Relaxed structures from a DFT study of interstitial H near the interface of Al2O3 on 4H-SiC(0001)

They can include metastable forms and reference structures, such as a clean host or a free molecule. Learned potentials proposed many of the starting structures, and made any amorphous part.

A periodic cell (Al50C75H5O81Si75, net moment 1 μB), relaxed in r2SCAN:
286
Lattice="11.0974 0 0 -0.4268 11.0892 0 0.2194 0.2714 24.2736" pbc="T T T"
C 8.167 0.782 0.121
C 10.316 3.066 0.221
C 7.303 3.729 0.206
C 4.27 4.421 0.167
C 6.474 6.642 0.216
C 0.428 8.192 0.208
C 5.572 9.617 0.171
C 0.048 0.076 0.292
C 5.163 1.502 0.313
C 3.417 7.499 0.269
C 8.669 8.9 0.251
C 2.577 10.461 0.284
C 2.203 2.321 0.376
C 1.283 5.221 0.376
C 9.453 5.966 0.418
Si 6.473 0.251 0.801
Si 8.596 2.506 0.79
Si 5.598 3.256 0.839
Si 4.725 6.173 0.75
Si 6.882 8.391 0.774
Si 0.448 1.826 0.884
Si 7.724 5.432 0.887
Si 1.693 7.001 0.866
Si 3.914 9.192 0.899
Si 0.863 9.882 0.884
Si 8.99 10.668 0.853
Si 3.481 1.057 0.981
Si 2.629 4.04 1
Si 9.903 7.685 0.988
Si 10.695 4.727 1.051
C 6.459 0.287 2.724
C 8.592 2.506 2.725
C 5.594 3.259 2.748
C 4.704 6.206 2.679
C 6.905 8.449 2.685
C 3.464 1.046 2.826
C 0.483 1.791 2.779
C 2.608 4.01 2.847
C 7.74 5.442 2.766
C 1.738 6.956 2.776
C 9.869 7.693 2.843
C 3.883 9.19 2.775
C 0.906 9.912 2.776
C 9.017 10.656 2.754
C 10.711 4.728 2.883
Si 1.748 0.546 3.418
Si 9.861 1.29 3.394
Si 6.882 2.019 3.364
Si 3.907 2.778 3.434
Si 8.992 4.217 3.43
Si 6.013 5 3.383
Si 3.032 5.746 3.413
Si 8.134 7.188 3.403
Si 5.191 7.922 3.354
Si 2.18 8.679 3.411
Si 10.29 9.427 3.418
Si 7.309 10.156 3.373
Si 4.335 10.896 3.411
Si 0.903 3.498 3.461
Si 0.048 6.468 3.461
H 6.415 6.729 4.1
C 1.753 0.546 5.308
C 9.864 1.291 5.297
C 6.876 2.019 5.277
C 3.895 2.768 5.319
C 0.905 3.5 5.338
C 9.001 4.234 5.319
C 6.012 4.981 5.3
C 3.037 5.733 5.31
C 0.052 6.462 5.339
C 8.157 7.203 5.313
C 5.165 7.945 5.287
C 2.18 8.678 5.307
C 10.293 9.43 5.307
C 7.304 10.153 5.279
C 4.319 10.898 5.301
Si 6.453 0.295 5.916
Si 3.462 1.039 5.929
Si 0.474 1.774 5.941
Si 8.574 2.512 5.93
Si 5.605 3.253 5.926
Si 2.615 4.002 5.942
Si 10.714 4.732 5.949
Si 7.726 5.473 5.938
Si 4.739 6.219 5.94
Si 1.759 6.956 5.949
Si 9.867 7.703 5.936
Si 6.874 8.438 5.934
Si 3.885 9.177 5.93
Si 0.903 9.91 5.935
Si 9.007 10.655 5.922
C 6.444 0.292 7.804
C 3.462 1.041 7.813
C 0.478 1.772 7.825
C 8.57 2.515 7.821
C 5.609 3.265 7.815
C 2.615 3.999 7.827
C 10.715 4.732 7.832
C 7.734 5.482 7.817
C 4.745 6.22 7.827
C 1.758 6.947 7.834
C 9.863 7.704 7.814
C 6.869 8.434 7.82
C 3.886 9.173 7.826
C 0.906 9.902 7.821
C 9.004 10.656 7.809
Si 8.138 0.785 8.446
Si 5.175 1.535 8.433
Si 10.282 2.998 8.445
Si 8.576 8.93 8.45
Si 10.721 11.13 8.442
Si 2.19 2.273 8.453
Si 7.31 3.773 8.465
Si 4.325 4.492 8.451
Si 1.329 5.221 8.466
Si 9.439 5.983 8.454
Si 6.458 6.706 8.467
Si 3.462 7.448 8.466
Si 0.473 8.175 8.46
Si 5.594 9.661 8.469
Si 2.607 10.411 8.46
C 8.116 0.78 10.342
C 5.174 1.549 10.305
C 10.269 2.985 10.328
C 4.325 4.486 10.346
C 9.455 6 10.325
C 8.571 8.936 10.328
C 10.724 11.116 10.327
C 2.196 2.279 10.364
C 7.319 3.794 10.38
C 1.327 5.204 10.37
C 6.464 6.701 10.355
C 3.454 7.442 10.364
C 0.481 8.162 10.354
C 5.583 9.653 10.376
C 2.607 10.422 10.366
Si 0.473 1.76 10.913
Si 8.551 2.501 10.907
Si 5.618 3.265 10.934
Si 8.994 10.655 10.919
Si 6.403 0.294 10.989
Si 3.485 1.064 10.967
Si 2.621 4.002 10.957
Si 10.69 4.727 10.952
Si 7.786 5.538 11.046
Si 4.761 6.217 10.96
Si 1.749 6.918 10.976
Si 9.855 7.721 10.972
Si 6.871 8.421 11.01
Si 3.874 9.164 10.97
Si 0.904 9.882 10.961
H 0.504 1.714 12.388
O 10.588 4.673 12.536
H 4.726 6.189 12.452
O 6.179 0.349 12.621
O 3.628 1.154 12.645
O 8.428 2.442 12.568
O 5.604 3.196 12.606
O 2.768 4.018 12.639
O 1.828 6.871 12.641
O 9.746 7.899 12.626
O 6.909 8.285 12.609
O 3.751 9.256 12.624
O 0.883 9.686 12.607
O 9.069 10.739 12.553
O 8.01 5.696 12.679
Al 4.247 10.832 13.486
Al 4.004 2.905 13.572
Al 8.116 7.434 13.569
Al 9.348 4.131 13.663
Al 2.003 8.492 13.686
Al 10.166 9.445 13.7
Al 9.563 1.061 13.756
Al 6.902 2.368 13.76
Al 2.548 5.436 13.933
O 10.32 2.639 14.137
O 10.486 11.138 14.411
O 7.96 1.035 14.613
O 5.134 1.952 14.643
O 7.733 3.777 14.599
O 8.696 8.92 14.625
O 2.711 10.157 14.606
O 3.931 4.405 14.734
O 2.874 7.098 14.735
O 0.465 8.761 14.782
O 2.038 1.71 14.876
Al 1.099 11.082 14.874
O 1.26 4.572 14.964
Al 0.701 2.825 15.055
O 9.756 5.252 15.052
O 5.154 10.461 15.138
O 7.612 6.831 15.244
Al 7.932 5.147 15.734
Al 6.684 11.185 15.783
Al 0.13 5.511 15.982
Al 3.823 9.624 16.07
Al 8.142 8.392 16.227
Al 4.738 1.392 16.256
Al 4.438 4.412 16.42
Al 2.839 7.175 16.493
O 10.954 2.404 16.632
O 0.975 6.901 16.641
Al 0.369 8.628 16.609
O 0.586 10.695 16.616
O 6.23 4.397 16.76
O 4.53 8.011 16.826
O 6.397 1.389 16.898
O 2.311 8.896 16.855
O 7.363 10.02 16.904
O 3.471 11.132 17.028
O 4.051 2.792 17.139
O 9.698 8.466 17.156
O 8.881 5.072 17.32
O 3.251 5.547 17.271
Al 0.229 0.959 17.562
O 0.338 4.715 17.638
Al 6.846 2.957 17.692
O 7.287 7.451 17.72
Al 10.031 3.58 17.751
Al 1.918 10.459 17.857
O 8.525 2.632 18.087
Al 5.623 7.782 18.208
O 1.842 1.119 18.375
Al 1.871 5.184 18.412
Al 8.642 6.485 18.363
O 9.652 11.231 18.54
Al 3.277 2.132 18.582
O 0.576 9.077 18.615
Al 7.116 10.316 18.686
O 5.537 9.487 18.888
Al 9.895 9.084 18.982
O 10.629 2.622 19.23
O 2.375 3.573 19.205
Al 9.145 1.468 19.4
O 6.157 3.463 19.357
O 9.822 7.244 19.425
O 2.682 10.018 19.359
O 4.598 1.195 19.472
O 5.354 6.461 19.515
O 7.364 0.816 19.555
O 8.18 9.301 19.612
O 1.686 6.448 19.683
Al 4.301 10.476 19.67
O 8.131 5.512 19.766
Al 1.777 8.426 19.829
Al 6.47 5.119 19.942
Al 1.009 2.842 20.108
Al 5.919 2.047 20.451
O 3.383 8.14 20.593
Al 9.431 6.287 20.924
O 10.203 9.708 20.936
O 1.515 1.369 21.036
Al 4.419 6.896 21.06
O 9.616 1.167 21.2
O 0.674 4.183 21.184
Al 1.502 5.815 21.428
Al 8.518 9.187 21.406
O 4.512 10.335 21.434
Al 11.153 0.265 21.486
O 1.362 9.086 21.518
O 4.419 2.556 21.601
O 3.417 5.472 21.598
O 11.02 6.843 21.738
O 8.281 7.398 21.713
O 7.202 2.338 21.789
O 6.443 5.146 21.78
O 5.725 7.883 21.851
O 9.248 4.689 22.015
Al 3.022 9.336 22.035
O 7.271 10.361 21.966
Al 2.98 1.44 22.123
Al 8.259 0.944 22.381
Al 7.654 3.955 22.515
Al -0.003 8.518 22.533
Al 5.752 9.603 22.481
Al 3.932 4.062 22.611
Al 6.88 6.786 22.564
Al 10.842 4.198 22.734
O 2.751 10.959 23.031
O 0.388 0.358 23.14
O 3.507 8.038 23.115
O 9.373 9.15 23.111
O 2.597 2.815 23.174
O 1.229 5.252 23.219
H 5.357 1.765 23.492
H 9.736 6.289 23.605

A periodic cell (Al50C75H5O81Si75, net moment 1 μB), relaxed in HSE06:
286
Lattice="11.0974 0 0 -0.4268 11.0892 0 0.2194 0.2714 24.2736" pbc="T T T"
C 8.17 0.786 0.125
C 5.581 9.637 0.136
C 10.315 3.068 0.229
C 7.303 3.727 0.22
C 4.269 4.403 0.15
C 6.487 6.63 0.197
C 3.403 7.489 0.214
C 0.428 8.188 0.215
C 8.686 8.899 0.211
C 2.569 10.467 0.228
C 0.047 0.079 0.284
C 5.163 1.503 0.319
C 2.203 2.319 0.369
C 1.281 5.215 0.371
C 9.453 5.961 0.434
Si 4.725 6.16 0.703
Si 6.896 8.392 0.727
Si 6.476 0.254 0.795
Si 8.597 2.506 0.799
Si 5.595 3.253 0.845
Si 3.904 9.197 0.827
Si 0.449 1.825 0.887
Si 7.722 5.432 0.9
Si 1.694 6.995 0.864
Si 0.865 9.884 0.877
Si 8.992 10.665 0.851
Si 3.479 1.051 0.975
Si 2.629 4.036 0.999
Si 9.901 7.685 0.989
Si 10.698 4.723 1.061
C 6.462 0.277 2.725
C 8.592 2.509 2.732
C 4.717 6.151 2.654
Si 5.19 7.932 2.657
C 6.965 8.442 2.66
C 3.853 9.219 2.72
C 3.466 1.04 2.825
C 0.485 1.79 2.783
C 5.595 3.253 2.754
C 2.611 4.011 2.849
C 7.722 5.461 2.793
C 1.752 6.954 2.776
C 9.877 7.693 2.846
C 0.909 9.911 2.774
C 9.018 10.656 2.754
C 10.711 4.729 2.892
Si 1.75 0.543 3.418
Si 9.863 1.29 3.395
Si 6.884 2.011 3.367
Si 3.905 2.773 3.434
Si 8.988 4.223 3.438
Si 6.01 4.98 3.39
Si 3.045 5.744 3.417
Si 8.156 7.192 3.41
Si 2.186 8.679 3.409
Si 10.294 9.429 3.417
Si 7.314 10.149 3.376
Si 4.338 10.89 3.409
Si 0.905 3.497 3.464
Si 0.058 6.467 3.463
H 5.134 7.94 4.467
C 1.754 0.545 5.309
C 9.864 1.291 5.298
C 6.875 2.017 5.279
C 3.896 2.765 5.32
C 0.907 3.5 5.34
C 8.999 4.237 5.324
C 6.01 4.992 5.296
C 3.046 5.734 5.316
C 0.056 6.464 5.34
C 8.148 7.205 5.307
C 2.191 8.679 5.31
C 10.295 9.43 5.308
C 7.303 10.145 5.284
C 4.32 10.888 5.305
C 5.167 7.941 5.551
Si 6.454 0.291 5.919
Si 3.463 1.037 5.93
Si 0.475 1.773 5.94
Si 8.573 2.512 5.931
Si 5.607 3.258 5.925
Si 2.616 4 5.943
Si 10.715 4.733 5.949
Si 7.721 5.478 5.932
Si 9.864 7.702 5.933
Si 0.905 9.909 5.936
Si 9.009 10.655 5.923
Si 4.738 6.187 5.998
Si 1.763 6.956 5.952
Si 6.905 8.442 5.986
Si 3.867 9.195 5.998
C 6.444 0.289 7.808
C 3.462 1.04 7.816
C 0.479 1.772 7.824
C 8.569 2.514 7.82
C 5.61 3.263 7.815
C 2.616 3.998 7.831
C 10.717 4.733 7.831
C 7.733 5.484 7.815
C 1.761 6.947 7.838
C 9.865 7.705 7.813
C 0.908 9.902 7.823
C 9.005 10.655 7.811
C 4.744 6.203 7.869
C 6.886 8.437 7.858
C 3.874 9.185 7.874
Si 8.139 0.786 8.447
Si 5.176 1.535 8.433
Si 10.281 2.998 8.44
Si 10.721 11.13 8.441
Si 2.19 2.273 8.454
Si 7.312 3.773 8.463
Si 4.324 4.48 8.47
Si 1.33 5.22 8.468
Si 9.439 5.984 8.451
Si 6.462 6.703 8.483
Si 3.461 7.446 8.485
Si 0.475 8.175 8.46
Si 8.587 8.932 8.466
Si 5.597 9.663 8.488
Si 2.6 10.419 8.483
C 8.115 0.78 10.342
C 5.175 1.549 10.305
C 10.268 2.985 10.319
C 9.457 6.002 10.322
C 8.578 8.938 10.338
C 10.725 11.116 10.323
C 2.196 2.28 10.363
C 7.322 3.797 10.377
C 4.327 4.479 10.357
C 1.328 5.204 10.373
C 6.467 6.699 10.363
C 3.454 7.441 10.377
C 0.484 8.162 10.354
C 5.585 9.653 10.388
C 2.603 10.429 10.381
Si 0.471 1.761 10.904
Si 8.553 2.502 10.903
Si 5.624 3.262 10.932
Si 10.687 4.724 10.944
Si 8.997 10.658 10.917
Si 6.401 0.294 10.992
Si 3.486 1.07 10.972
Si 2.623 4 10.96
Si 7.79 5.54 11.046
Si 4.762 6.214 10.963
Si 1.749 6.918 10.981
Si 9.859 7.722 10.973
Si 6.877 8.42 11.014
Si 3.873 9.167 10.976
Si 0.901 9.882 10.964
H 0.495 1.715 12.378
O 10.576 4.66 12.525
H 4.731 6.185 12.453
O 9.074 10.742 12.549
O 6.171 0.35 12.62
O 3.634 1.169 12.647
O 8.432 2.444 12.564
O 5.618 3.195 12.603
O 2.777 4.019 12.639
O 1.828 6.872 12.643
O 9.751 7.897 12.625
O 6.915 8.282 12.61
O 3.747 9.263 12.626
O 0.877 9.68 12.607
O 8.011 5.704 12.674
Al 4.239 10.839 13.486
Al 4.027 2.918 13.563
Al 8.122 7.429 13.565
Al 9.357 4.109 13.663
Al 2.005 8.493 13.685
Al 10.167 9.441 13.697
Al 9.563 1.05 13.755
Al 6.909 2.369 13.76
Al 2.55 5.428 13.938
O 10.325 2.622 14.133
O 10.476 11.125 14.415
O 7.957 1.034 14.606
O 5.14 1.964 14.644
O 7.743 3.777 14.593
O 8.702 8.909 14.621
O 2.711 10.151 14.607
O 3.934 4.404 14.732
O 2.873 7.092 14.731
O 0.474 8.779 14.786
O 2.018 1.679 14.892
Al 1.085 11.056 14.884
O 1.265 4.556 14.961
Al 0.7 2.807 15.059
O 9.77 5.224 15.056
O 5.138 10.484 15.147
O 7.634 6.824 15.243
Al 7.959 5.144 15.727
Al 6.679 11.192 15.781
Al 0.141 5.494 15.983
Al 3.814 9.626 16.074
Al 4.739 1.382 16.249
Al 8.147 8.39 16.223
Al 4.44 4.4 16.419
Al 2.838 7.172 16.488
O 10.947 2.405 16.634
O 0.974 6.897 16.627
Al 0.37 8.624 16.613
O 0.576 10.685 16.627
O 6.226 4.384 16.761
O 4.524 8.015 16.827
O 6.397 1.389 16.896
O 2.308 8.892 16.858
O 7.363 10.022 16.892
O 3.465 11.13 17.036
O 4.048 2.781 17.136
O 9.699 8.457 17.158
O 8.889 5.084 17.321
O 3.25 5.543 17.267
Al 0.224 0.96 17.562
O 0.345 4.712 17.638
Al 6.842 2.955 17.696
O 7.283 7.457 17.713
Al 10.031 3.583 17.751
Al 1.909 10.456 17.861
O 8.523 2.642 18.088
Al 5.622 7.789 18.208
O 1.834 1.115 18.375
Al 1.876 5.176 18.413
Al 8.642 6.5 18.36
O 9.642 11.24 18.531
Al 3.272 2.122 18.576
O 0.578 9.065 18.609
Al 7.122 10.322 18.676
O 5.539 9.496 18.878
Al 9.898 9.088 18.981
O 10.624 2.627 19.23
O 2.37 3.564 19.203
Al 9.142 1.472 19.395
O 6.159 3.467 19.361
O 9.819 7.252 19.429
O 2.67 10.026 19.368
O 7.367 0.821 19.547
O 4.597 1.196 19.472
O 5.358 6.466 19.519
O 8.183 9.306 19.602
O 1.686 6.436 19.686
Al 4.296 10.475 19.659
O 8.131 5.526 19.762
Al 1.774 8.414 19.821
Al 6.473 5.125 19.941
Al 1.002 2.845 20.109
Al 5.912 2.054 20.451
O 3.394 8.14 20.557
Al 9.424 6.292 20.924
O 10.211 9.729 20.915
O 1.501 1.375 21.038
Al 4.412 6.897 21.065
O 9.609 1.178 21.2
O 0.671 4.178 21.198
Al 1.5 5.806 21.43
Al 8.538 9.196 21.394
O 4.512 10.327 21.423
Al 11.141 0.276 21.493
O 1.361 9.048 21.51
O 4.403 2.549 21.599
O 3.413 5.466 21.597
O 11.014 6.825 21.744
O 8.283 7.414 21.706
O 7.192 2.341 21.794
O 6.447 5.148 21.775
O 5.719 7.88 21.859
O 9.238 4.695 22.02
Al 3.022 9.328 22.003
O 7.288 10.363 21.955
Al 2.965 1.443 22.116
Al 8.256 0.95 22.38
Al 7.648 3.959 22.525
Al 6.89 6.784 22.55
Al 0.009 8.495 22.543
Al 5.767 9.61 22.454
Al 3.923 4.05 22.607
Al 10.832 4.215 22.743
O 2.727 10.957 23.003
O 0.376 0.366 23.145
O 3.467 8.005 23.075
O 9.401 9.152 23.098
O 2.594 2.803 23.187
O 1.225 5.254 23.232
H 5.356 1.772 23.499
H 9.723 6.278 23.62

A periodic cell (Al50C75H5O81Si75, net moment 1 μB), relaxed in HSE06:
286
Lattice="11.0974 0 0 -0.4268 11.0892 0 0.2194 0.2714 24.2736" pbc="T T T"
C 8.166 0.786 0.126
C 10.316 3.072 0.227
C 7.303 3.733 0.213
C 4.272 4.426 0.178
C 6.475 6.646 0.225
C 0.426 8.198 0.211
C 8.67 8.903 0.249
C 5.573 9.619 0.181
C 0.047 0.08 0.29
C 5.164 1.508 0.322
C 3.418 7.508 0.274
C 2.578 10.47 0.275
C 2.205 2.327 0.374
C 1.281 5.226 0.37
C 9.454 5.969 0.425
Si 6.473 0.255 0.809
Si 8.596 2.51 0.796
Si 5.598 3.261 0.849
Si 4.725 6.18 0.761
Si 6.885 8.395 0.785
Si 0.45 1.83 0.886
Si 7.725 5.436 0.897
Si 1.693 7.006 0.871
Si 3.911 9.2 0.907
Si 0.864 9.889 0.888
Si 8.991 10.671 0.859
Si 3.48 1.062 0.989
Si 2.626 4.045 1.005
Si 9.903 7.69 0.993
Si 10.697 4.731 1.058
C 6.46 0.291 2.729
C 8.593 2.51 2.728
C 4.709 6.212 2.688
C 6.904 8.449 2.695
C 3.464 1.05 2.832
C 0.484 1.795 2.781
C 5.595 3.263 2.754
C 7.738 5.449 2.775
C 1.739 6.96 2.778
C 9.871 7.698 2.847
C 3.883 9.196 2.781
C 0.907 9.917 2.779
C 9.017 10.66 2.757
C 2.609 4.015 2.851
C 10.713 4.732 2.889
Si 1.748 0.55 3.42
Si 9.863 1.294 3.395
Si 6.883 2.022 3.366
Si 3.907 2.783 3.436
Si 8.992 4.222 3.432
Si 6.013 5.002 3.385
Si 3.034 5.751 3.415
Si 8.138 7.192 3.404
Si 5.189 7.93 3.354
Si 2.18 8.684 3.412
Si 10.291 9.432 3.419
Si 7.31 10.159 3.375
Si 4.336 10.902 3.415
Si 0.904 3.502 3.463
Si 0.05 6.472 3.463
H 6.42 6.728 4.186
C 1.753 0.55 5.309
C 9.865 1.296 5.296
C 6.877 2.024 5.276
C 3.896 2.773 5.32
C 0.907 3.503 5.338
C 9.003 4.238 5.319
C 6.013 4.987 5.299
C 3.037 5.737 5.31
C 0.053 6.466 5.339
C 8.157 7.207 5.311
C 5.166 7.949 5.284
C 2.181 8.682 5.307
C 10.294 9.434 5.307
C 7.305 10.158 5.279
C 4.321 10.903 5.302
Si 6.455 0.3 5.914
Si 3.463 1.044 5.927
Si 0.475 1.778 5.939
Si 8.575 2.516 5.928
Si 5.607 3.257 5.924
Si 2.615 4.007 5.94
Si 10.716 4.736 5.946
Si 7.729 5.476 5.934
Si 4.739 6.224 5.938
Si 1.759 6.96 5.947
Si 9.869 7.708 5.933
Si 6.875 8.444 5.93
Si 3.886 9.182 5.928
Si 0.904 9.914 5.933
Si 9.008 10.66 5.92
C 6.445 0.297 7.8
C 3.463 1.045 7.81
C 0.48 1.776 7.821
C 8.571 2.518 7.816
C 5.611 3.269 7.811
C 2.616 4.004 7.825
C 10.717 4.736 7.828
C 7.735 5.487 7.812
C 4.746 6.225 7.822
C 1.759 6.951 7.831
C 9.864 7.708 7.809
C 6.87 8.439 7.813
C 3.887 9.178 7.822
C 0.908 9.905 7.817
C 9.005 10.661 7.805
Si 8.139 0.79 8.441
Si 5.176 1.54 8.426
Si 2.192 2.277 8.449
Si 10.282 3.002 8.437
Si 4.327 4.496 8.444
Si 9.44 5.988 8.447
Si 8.577 8.934 8.442
Si 10.722 11.133 8.436
Si 7.313 3.777 8.459
Si 1.329 5.225 8.463
Si 6.459 6.711 8.458
Si 3.463 7.453 8.46
Si 0.474 8.179 8.454
Si 5.594 9.665 8.463
Si 2.608 10.416 8.456
C 8.116 0.784 10.336
C 5.176 1.554 10.297
C 10.27 2.988 10.315
C 4.329 4.49 10.336
C 9.457 6.005 10.317
C 6.465 6.707 10.34
C 0.482 8.166 10.346
C 8.571 8.941 10.317
C 10.727 11.118 10.317
C 2.198 2.283 10.358
C 7.324 3.801 10.373
C 1.327 5.207 10.368
C 3.454 7.447 10.354
C 5.583 9.657 10.366
C 2.608 10.428 10.359
Si 0.473 1.764 10.899
Si 8.554 2.505 10.899
Si 5.624 3.269 10.92
Si 2.626 4.006 10.948
Si 10.685 4.727 10.941
Si 4.763 6.223 10.944
Si 8.997 10.659 10.906
Si 6.401 0.296 10.98
Si 3.489 1.07 10.96
Si 7.786 5.548 11.035
Si 1.751 6.923 10.969
Si 9.856 7.727 10.961
Si 6.873 8.425 10.997
Si 3.875 9.169 10.958
Si 0.905 9.884 10.953
H 0.497 1.718 12.374
H 4.734 6.196 12.434
O 10.569 4.659 12.523
O 9.074 10.738 12.539
O 6.173 0.348 12.609
O 3.635 1.165 12.637
O 8.437 2.442 12.56
O 5.618 3.197 12.592
O 2.786 4.023 12.628
O 1.833 6.877 12.631
O 9.745 7.904 12.613
O 6.91 8.291 12.594
O 3.751 9.262 12.609
O 0.886 9.684 12.596
O 7.995 5.72 12.662
Al 4.242 10.835 13.474
Al 4.033 2.917 13.552
Al 8.111 7.431 13.552
Al 9.562 1.043 13.749
Al 9.364 4.093 13.665
Al 2.009 8.491 13.672
Al 10.161 9.439 13.686
Al 6.909 2.365 13.751
Al 2.552 5.42 13.933
O 10.329 2.611 14.136
O 10.47 11.117 14.412
O 7.956 1.029 14.601
O 5.143 1.962 14.636
O 7.744 3.774 14.585
O 8.697 8.907 14.614
O 2.716 10.139 14.598
O 3.935 4.397 14.729
O 2.872 7.083 14.725
O 0.476 8.784 14.775
O 2.016 1.659 14.892
Al 1.081 11.035 14.877
O 1.267 4.543 14.958
Al 0.704 2.792 15.062
O 9.773 5.212 15.055
O 5.14 10.482 15.141
O 7.637 6.82 15.238
Al 7.964 5.139 15.72
Al 6.681 11.188 15.78
Al 0.144 5.482 15.98
Al 3.813 9.621 16.066
Al 4.739 1.375 16.241
Al 8.151 8.385 16.219
Al 4.439 4.39 16.416
Al 2.834 7.164 16.482
O 10.953 2.393 16.641
O 0.969 6.892 16.615
Al 0.371 8.62 16.602
O 0.576 10.673 16.627
O 6.225 4.375 16.759
O 4.522 8.011 16.824
O 2.303 8.884 16.847
O 6.397 1.385 16.893
O 7.362 10.017 16.894
O 3.464 11.124 17.027
O 4.045 2.771 17.133
O 9.703 8.46 17.154
O 8.886 5.07 17.319
O 3.248 5.535 17.263
Al 0.23 0.946 17.568
O 0.347 4.705 17.637
Al 6.846 2.949 17.696
O 7.287 7.451 17.711
Al 10.036 3.571 17.756
Al 1.915 10.44 17.858
O 8.527 2.632 18.093
Al 5.624 7.784 18.201
O 1.839 1.095 18.384
Al 1.879 5.165 18.415
Al 8.636 6.481 18.36
O 9.651 11.229 18.542
Al 3.274 2.108 18.575
O 0.578 9.062 18.626
Al 7.125 10.313 18.681
O 5.544 9.484 18.888
Al 9.896 9.069 18.979
O 10.629 2.619 19.239
O 2.373 3.55 19.203
O 2.696 9.99 19.348
Al 9.146 1.461 19.401
O 6.159 3.462 19.362
O 9.814 7.24 19.422
O 7.369 0.811 19.548
O 4.597 1.186 19.482
O 5.356 6.462 19.515
O 8.189 9.305 19.613
O 1.694 6.429 19.684
Al 4.305 10.466 19.674
O 8.127 5.516 19.765
Al 1.777 8.419 19.841
Al 6.471 5.119 19.946
Al 1.008 2.835 20.12
Al 5.913 2.051 20.456
O 3.372 8.123 20.615
Al 9.425 6.292 20.926
O 10.204 9.7 20.959
O 1.512 1.367 21.054
Al 4.423 6.888 21.061
O 9.611 1.156 21.204
O 0.678 4.176 21.2
Al 1.504 5.808 21.429
Al 8.515 9.188 21.412
O 4.505 10.321 21.438
Al 11.148 0.262 21.5
O 1.364 9.088 21.525
O 4.415 2.551 21.612
O 3.421 5.467 21.608
O 11.02 6.841 21.734
O 8.277 7.4 21.713
O 7.2 2.337 21.79
O 6.444 5.146 21.782
O 5.722 7.872 21.858
O 9.244 4.695 22.017
Al 3.022 9.328 22.046
O 7.262 10.356 21.971
Al 2.98 1.44 22.137
Al 8.253 0.94 22.384
Al 7.654 3.955 22.521
Al -0.011 8.524 22.533
Al 5.745 9.592 22.491
Al 3.937 4.06 22.624
Al 6.882 6.783 22.571
Al 10.837 4.218 22.743
O 2.756 10.96 23.048
O 3.524 8.055 23.139
O 9.359 9.142 23.127
O 0.38 0.341 23.151
O 2.607 2.811 23.193
O 1.225 5.263 23.23
H 5.357 1.775 23.503
H 9.734 6.292 23.612
